{"compound": "amorphous InGaZnO4 with a low mass density of 5.24 g cm⁻³", "system": "Zn atom (with a share of the trapped electrons; neighbours O at 1.90, 1.93, 1.97 and 2.24 Å; nearest metal Ga at 3.19 Å; 2.46 Å from the defect) at an O vacancy (charge 0; the missing O was bonded to 2 In and 2 Zn; nearest metals In at 1.8 Å, In at 2.2 Å, Zn at 2.5 Å and Zn at 2.6 Å)", "method": "r2SCAN", "remark": "not checked against measurements; a learned potential made the glass; with the core hole its sign may differ", "initial-state Zn 1s core-level binding energy shift relative to the Zn average in the defect-free film [eV]": 0.40, "Zn 1s BE shift (initial state only, same atom, defective minus pristine) [eV]": -0.02}
{"compound": "gaseous Si(CF3)Cl2", "system": "name: dichloro(trifluoromethyl)silicon", "method": "ωB97M-V//ωB97X-D3(BJ)", "Si(3p) character of the hole left by vertical ionisation [%]": 40, "Cl(3p) character of the hole left by vertical ionisation [%]": 25, "Si(3s) character of the hole left by vertical ionisation [%]": 20, "F(2p) character of the hole left by vertical ionisation [%]": 4, "fraction of the vertically ionized orbital outside the occupied free-atom shells [%]": 6, "RMS radius of the vertically ionized orbital [Å]": 1.8}
{"compound": "amorphous TiO2 with 4.1 OH per nm², carrying the product of O-H* + Ru(tmm)(CO)3 → O-Ru(CO)3(tmm·H)*", "system": "reaction Ru(CO)3(tmm·H)* + H2 → Ru(CO)2(tmm·H)(H2)* + CO, 1.46 nm² cell", "method": "optB88-vdW//r2SCAN+rVV10", "remark": "not checked against measurements; a lower path may exist; one patch of a glass that a learned potential made", "barrier height measured from the adsorbed state [eV]": 1.51, "transition-state energy relative to the separated reactants [eV]": 1.41}
{"compound": "an isolated pair of neutral He and Na atoms", "system": "lowest electronic state found, positive if the Na end is positive", "method": "scalar-relativistic r2SCAN", "net electric dipole at a pair distance of 0.6 Å [D]": -1.31, "net electric dipole at a pair distance of 0.7 Å [D]": -1.82, "net electric dipole at a pair distance of 0.8 Å [D]": -2.13, "net electric dipole at a pair distance of 0.9 Å [D]": -2.33, "net electric dipole at a pair distance of 1 Å [D]": -2.50, "net electric dipole at a pair distance of 1.1 Å [D]": -2.64}
{"compound": "gas-phase ion-pair formation e⁻ + GaCl(OiPr) → Ga(OiPr)⁺ + Cl⁻ + e⁻", "method": "B2GP-PLYP-D3(BJ)//ωB97X-D3(BJ)", "remark": "not checked against measurements", "Eth (thermochemical, 0 K) [eV]": 7.50}
{"compound": "amorphous Al2O3 between TiN(001) electrodes with 5.2 more O per nm²", "system": "mean line of the regular O atoms 3 to 5.5 Å from the metal in the amorphous Al2O3 in a stack", "method": "LAK ΔSCF on r2SCAN geometries", "remark": "one small model of the interface; the stack has a lower, rebuilt form; the oxide's binding energies are probably too high", "O 1s core-level binding energy referenced to EF and calibrated against one experimental peak [eV]": 530.79}
{"compound": "second transition state for hydrolysis of the In–As bond in the InAs cluster model InCl2(H2O)-AsH2 in water", "system": "3 further explicit waters, in pure water, hydrolysis; at this point: In-As breaks", "method": "ωB97M-V/SMD//B3LYP-D4", "WBI(In–As_leaving)": 0.13, "IAO charge on the central In atom [e]": 1.29, "IAO charge q(As) of the leaving atom [e]": 0.15}
{"compound": "[Sc(NO3)(H2O)5]²⁺ complex in water", "system": "pentagonal bipyramidal, singlet, ligand bound by 2 O; ligand, in any protonation state: nitrate", "method": "B3LYP-D4/C-PCM with no outer waters", "distance from the most positive H to its bonded O atom [Å]": 0.972, "ZPE [kJ/mol]": 360.7, "number of atoms directly bonded to the scandium atom": 7}
{"compound": "neutral B atom interacting with a neutral Ag atom in vacuum", "system": "lowest electronic state found, relative to the separate atoms", "method": "scalar-relativistic CCSD(T)", "remark": "not checked against measurements", "pair interaction energy at an interatomic distance of 0.4 Å [eV]": 922.3, "pair interaction energy at an interatomic distance of 0.45 Å [eV]": 672.5, "pair interaction energy at an interatomic distance of 0.5 Å [eV]": 504.0, "pair interaction energy at an interatomic distance of 0.6 Å [eV]": 295.9, "pair interaction energy at an interatomic distance of 0.7 Å [eV]": 170.6, "pair interaction energy at an interatomic distance of 0.8 Å [eV]": 98.13}
{"compound": "amorphous indium gallium zinc oxide with an atomic ratio of In:Ga:Zn = 2:1:1", "system": "O atom (bonded to 1 In, 1 Ga and 1 Zn; 2.92 Å from the defect) at interstitial H (charge +1; as a hydroxyl; nearest metals In at 2.6 Å, Ga at 2.6 Å, In at 2.6 Å, Ga at 2.6 Å and In at 2.9 Å)", "method": "LAK on r2SCAN geometries", "remark": "such values missed their lab check; a learned potential made the glass; includes a lasting rearrangement of the glass", "¹⁷O quadrupolar coupling constant C_Q [MHz]": 5.64}
{"compound": "clean tungsten (110) surface", "system": "reaction Ti(NMe2)4 → Ti(NMe2)3* + NMe2* (Ti(NMe2)4 = tetrakis(dimethylamido)titanium), 1.13 nm² cell, gas at 10 Pa", "method": "transition-state theory on rev-vdW-DF2//r2SCAN+rVV10", "remark": "this method missed its lab check on sticking probabilities; with estimated vibrations", "lg(k/s⁻¹) for the reaction starting from the adsorbed state, 250 °C": 8.0}
{"compound": "amorphous In-Ga-Zn oxide (In:Ga:Zn = 1:2:1)", "system": "O vacancy (charge +1; the missing O was bonded to 1 In, 1 Ga and 1 Zn; nearest metals In at 1.9 Å, Zn at 2.0 Å, Ga at 2.7 Å, Zn at 3.4 Å and Ga at 3.5 Å)", "method": "r2SCAN", "remark": "not checked against measurements; a learned potential made the glass; it may ionize in a larger cell; this form is never the stable one in HSE06", "standard deviation σ of the entire In, Ga and H hyperfine pattern in ESR [mT]": 382.4, "rms EPR linewidth ΔB_rms (whole pattern, In, Ga and H hyperfine structure, top-contributing nucleus left out) [mT]": 17.3, "spin participation ratio (as a fraction of a cell of about 170 atoms)": 0.048}